Simulation summary

optPBE-vdW run on Ca3Pt4Zn (I4/mmm) finished: mean density of states in a window of roughly ±0.2 eV centred on EF = 0.381 states/eV per atom
DFT-HSE06 run on PtNi2Zn (I-4m2) finished: magnetic moment = 0.43 μB per atom
B1WC run on CsTiO6Cl (P312), +1.2% biaxial strain in the (0001) plane finished: computed Eg^dir = 2.822 eV
PET-OMat-S (machine-learned potential) run on RhCu (P4mm) finished: K0 = 182 GPa
PET-MAD-S 1.6 (machine-learned potential) run on HfZr2MoN4 (P-6m2) finished: average volume per atom = 11.3 Å³ per atom
PET-MAD-S 1.6 (machine-learned potential) run on Cs3KH3Br (Pmmm) finished: formation energy = -0.67 eV atom⁻¹
DFT-PBEsol run on LaAgCdP2 (P3m1) (remark: without LO-TO splitting) finished: highest Γ-point phonon frequency = 282 cm-1
DFT-r2SCAN run on Mg3Au2Cu (Cmmm) finished: mean density of states in a window of roughly ±0.2 eV centred on EF = 0.271 states/eV per atom
DFT-r2SCAN run on Cu4SnSiS6 (Cm), -2.4% biaxial strain in the (001) plane (remark: without LO-TO splitting) finished: highest Γ-point phonon frequency = 542 cm-1
MGGAC run on SrAg2GeS4 (I222) finished: electron effective mass = 0.50 m0
DFT (LDA) run on CuAg (I41/amd) finished: C44 = 65.00 GPa
DFT-PBEsol run on Mo3Rh2Cu3 (P-4m2) finished: lowest Γ-point phonon frequency excluding acoustic modes (imaginary reported as negative) = 113.1 cm-1, ρph(300 K) in the ab plane = 33.78 μΩ-cm, c-axis resistivity due to electron-phonon scattering at 300 K = 39.68 μΩ-cm, dimensionless electron–phonon coupling λel-ph = 0.546, mean free path le of conduction electrons at 300 K = 3.502 nm